DFT results

O vacancy near the amorphous La2O3/amorphous HfO2 interface, distance to interface 1 = 4.9 Å, in a-La2O3, La coordination number 4
functional: r2SCAN meta-GGA
remark: one site in one model; the glass itself may hold the carrier; a lower electronic state wasn't relaxed; not converged with the cell's size; the same calculation in HSE06 missed its lab check
transition level above valence band of amorphous La2O3 (+1/0): 3.12 eV

O vacancy near the amorphous La2O3/amorphous SiO2 interface, distance to interface 2 = 3.3 Å, in a-SiO2, Si coordination number 2
functional: TASK
remark: one site in one model; a metastable level in HSE06; the same calculation in HSE06 missed its lab check
transition level above valence band of amorphous La2O3 (+1/0): 0.01 eV